Computed values

amorphous InGaZnO4 with a low mass density of 4.75 g cm⁻³, Ga atom (bonded to 5 O; to 4 O without the defect; 3.71 Å from the defect) at an O vacancy with one H 4.1 Å away (charge +1; as H on metal; the missing O was bonded to 2 Ga and 1 Zn; the metals nearest to the vacant site are Zn at 2.0 Å, Ga at 2.5 Å, Ga at 3.3 Å, In at 3.6 Å and In at 3.7 Å) by HSE06 on r2SCAN geometries (remark: such values missed their lab check; a learned potential made the glass; includes a lasting rearrangement of the glass; the sign means little, as η is near 1) => quadrupole coupling C_Q of ⁷¹Ga -21.6 MHz
Ga-Zn-O in the amorphous phase (Ga:Zn at. ratio 2:1), Ga atom (bonded to 5 O at 1.87 to 1.95 Å), sample 5, generated by quenching, no defect introduced by HSE06 on r2SCAN geometries (remark: such values missed their lab check; a learned potential made the glass; the sign means little, as η is near 1) => quadrupole coupling C_Q of ⁷¹Ga -11.9 MHz
amorphous In-Ga oxide (In:Ga = 1:5), Ga atom (neighbours O at 1.93, 1.97, 1.98 and 2.00 Å; H at 1.62 Å; nearest metal Ga at 2.99 Å; 1.62 Å from the defect) at an O vacancy with one H 3.2 Å away (charge -1; as H on metal; the missing O was bonded to 3 Ga; the metals nearest to the vacant site are Ga at 1.6 Å, In at 1.8 Å, Ga at 2.1 Å, Ga at 3.1 Å and Ga at 3.4 Å) by r²SCAN (remark: such values missed their lab check; a learned potential made the glass; metals trap two of the electrons, and in HSE06 such forms are almost never as stable as charge +1) => quadrupole coupling C_Q of ⁷¹Ga -8.5 MHz, field-gradient asymmetry η 0.37
amorphous InGaZnO_x (In/Ga/Zn molar ratio 1/1/2), Ga atom (with a share of the trapped electrons; neighbours O at 1.86, 1.94 and 2.00 Å; nearest metal Zn at 2.47 Å; 1.85 Å from the defect) at an O vacancy (charge 0; the missing O was bonded to 2 Ga and 1 Zn; nearest metals Zn at 1.5 Å, Ga at 1.8 Å, Ga at 2.1 Å, Zn at 3.1 Å and Zn at 3.3 Å) by r²SCAN (remark: such values missed their lab check; a learned potential made the glass; includes a lasting rearrangement of the glass) => quadrupole coupling C_Q of ⁷¹Ga -19.4 MHz, field-gradient asymmetry η 0.26
amorphous InGaZnO_x (In/Ga/Zn molar ratio 1/4/1), Ga atom (bonded to 4 O; 3.42 Å from the defect) at an O vacancy holding one H (charge -1; as H on metal; the missing O was bonded to 1 In, 2 Ga and 1 Zn; nearest metals Ga at 1.7 Å, Zn at 2.1 Å, In at 2.3 Å, Ga at 2.6 Å and Ga at 3.4 Å) by r²SCAN (remark: such values missed their lab check; a learned potential made the glass; metals trap two of the electrons, and in HSE06 such forms are almost never as stable as charge +1; includes a lasting rearrangement of the glass) => quadrupole coupling C_Q of ⁷¹Ga 9.7 MHz, field-gradient asymmetry η 0.18
amorphous InGaZnO_x (In/Ga/Zn molar ratio 1/3/2), Ga atom (with a share of the trapped electrons; neighbours O at 1.82, 1.86 and 2.05 Å; nearest metal In at 2.57 Å; 2.34 Å from the defect) at interstitial H (charge -1; as a hydroxyl; nearest metals Ga at 2.3 Å, Zn at 2.4 Å, Zn at 2.7 Å, In at 2.8 Å and Ga at 2.8 Å) by HSE06 on r2SCAN geometries (remark: such values missed their lab check; a learned potential made the glass; metals trap two of the electrons, and in HSE06 such forms are almost never as stable as charge +1; includes a lasting rearrangement of the glass) => quadrupole coupling C_Q of ⁷¹Ga 34.5 MHz, field-gradient asymmetry η 0.47
amorphous In-Ga-Zn oxide (In:Ga:Zn = 1:2:1), Ga atom (bonded to 4 O; 3.89 Å from the defect) at an O vacancy (charge +2; the missing O was bonded to 1 In, 1 Ga and 2 Zn; nearest metals Ga at 2.5 Å, In at 2.6 Å, Zn at 2.6 Å, Zn at 3.4 Å and Ga at 3.5 Å) by HSE06 on r2SCAN geometries (remark: such values missed their lab check; a learned potential made the glass) => quadrupole coupling C_Q of ⁷¹Ga -19.1 MHz
Ga-Zn-O in the amorphous phase (Ga:Zn at. ratio 1:2), Ga atom (bonded to 4 O; 3.79 Å from the defect) at interstitial H (charge -1; as H on metal; nearest metals Ga at 1.5 Å, Ga at 2.6 Å, Zn at 2.9 Å, Zn at 3.0 Å and Ga at 3.1 Å) by HSE06 on r2SCAN geometries (remark: such values missed their lab check; a learned potential made the glass; usually not the lowest form at this charge; includes a lasting rearrangement of the glass) => quadrupole coupling C_Q of ⁷¹Ga 12.6 MHz
amorphous In-Ga oxide (In:Ga = 1:2), Ga atom (bonded to 5 O at 1.87 to 2.03 Å), defect-free, quenched sample 7 by HSE06 on r2SCAN geometries (remark: such values missed their lab check; a learned potential made the glass) => quadrupole coupling C_Q of ⁷¹Ga 11.8 MHz
Ga-Zn-O in the amorphous phase (Ga:Zn at. ratio 1:1), Ga atom (bonded to 4 O; 3.37 Å from the defect) at interstitial H (charge -1; as a hydroxyl; nearest metals Ga at 2.3 Å, Zn at 2.4 Å, Zn at 2.6 Å, Zn at 2.7 Å and Zn at 2.9 Å) by r²SCAN (remark: such values missed their lab check; a learned potential made the glass; metals trap two of the electrons; the sign means little, as η is near 1) => quadrupole coupling C_Q of ⁷¹Ga 8.4 MHz, field-gradient asymmetry η 0.98
amorphous Ga-Zn oxide (Ga:Zn = 5:1), Ga atom (bonded to 4 O; 3.02 Å from the defect) at interstitial H (charge -1; as a hydroxyl; nearest metals Ga at 2.4 Å, Ga at 2.5 Å, Zn at 2.8 Å, Ga at 2.9 Å and Ga at 3.0 Å) by r²SCAN (remark: such values missed their lab check; a learned potential made the glass; metals trap two of the electrons; includes a lasting rearrangement of the glass) => quadrupole coupling C_Q of ⁷¹Ga 15.0 MHz, field-gradient asymmetry η 0.68
amorphous Ga2O3, Ga atom (neighbours O at 1.81, 1.84 and 1.87 Å; H at 1.60 Å; nearest metal Ga at 3.04 Å; 1.6 Å from the defect) at an O vacancy holding two H (charge +2; as one H on metal and a hydroxyl; the missing O was bonded to 3 Ga; nearest metals Ga at 1.8 Å, Ga at 1.9 Å, Ga at 2.3 Å, Ga at 3.0 Å and Ga at 3.7 Å) by LAK on r2SCAN geometries (remark: such values missed their lab check; a learned potential made the glass) => quadrupole coupling C_Q of ⁷¹Ga -14.4 MHz, field-gradient asymmetry η 0.35
amorphous In-Ga-Zn oxide (In:Ga:Zn = 2:3:1), Ga atom (bonded to 4 O; 2.55 Å from the defect) at interstitial H (charge -1; as a hydroxyl; nearest metals Zn at 2.3 Å, Zn at 2.4 Å, Ga at 2.5 Å, Ga at 2.6 Å and Zn at 2.7 Å) by LAK on r2SCAN geometries (remark: such values missed their lab check; a learned potential made the glass; metals trap two of the electrons, and in HSE06 such forms are almost never as stable as charge +1; the sign means little, as η is near 1) => quadrupole coupling C_Q of ⁷¹Ga 21.7 MHz
In-Ga-O in the amorphous phase (In:Ga at. ratio 2:1), Ga atom (neighbours O at 1.82, 1.83, 1.83 and 1.94 Å; nearest metal Ga at 3.00 Å; 3.17 Å from the defect) at interstitial H (charge +1; as a hydroxyl; nearest metals In at 2.5 Å, In at 2.6 Å, In at 2.7 Å, In at 2.7 Å and Ga at 3.2 Å) by LAK on r2SCAN geometries (remark: such values missed their lab check; a learned potential made the glass) => quadrupole coupling C_Q of ⁷¹Ga 21.2 MHz, field-gradient asymmetry η 0.88
In-Ga-O in the amorphous phase (In:Ga at. ratio 1:1), Ga atom (bonded to 4 O; 3.84 Å from the defect) at interstitial H (charge +1; as a hydroxyl; nearest metals In at 2.5 Å, Ga at 2.7 Å, In at 2.7 Å, In at 2.8 Å and Ga at 2.9 Å) by HSE06 on r2SCAN geometries (remark: such values missed their lab check; a learned potential made the glass) => quadrupole coupling C_Q of ⁷¹Ga -17.5 MHz
amorphous InGaZnO_x (In/Ga/Zn molar ratio 3/1/1), Ga atom (bonded to 4 O; 2.55 Å from the defect) at interstitial H (charge -1; as a hydroxyl; nearest metals Ga at 2.5 Å, In at 2.6 Å, In at 2.7 Å, Zn at 2.8 Å and In at 2.8 Å) by LAK on r2SCAN geometries (remark: such values missed their lab check; a learned potential made the glass; it may ionize in a larger cell; metals trap two of the electrons, and in HSE06 such forms are almost never as stable as charge +1) => quadrupole coupling C_Q of ⁷¹Ga -22.8 MHz